We ran ωB97M-V//r2SCAN+rVV10 on SiMe4 adsorbed on α-cristobalite SiO2(101) with 2.4 OSiMe3 and 2.4 OH per nm² (coverage 0.61 per nm², intact) (remark: not checked against measurements; distant slab atoms move, so it may depend on the cell's size; one of several forms of this termination) and found that its adsorption energy (negative if bound) is -0.42 eV.